PET-MAD-S 1.6 (machine-learned potential) gives AgNa₂AsS₄ (I4̄, No. 82) a cell volume per atom of 23 Å³/atom.
GGA-PBEsol gives NbLu₃O₇ (Cmcm, No. 63) a cell volume per atom of 12 Å³/atom.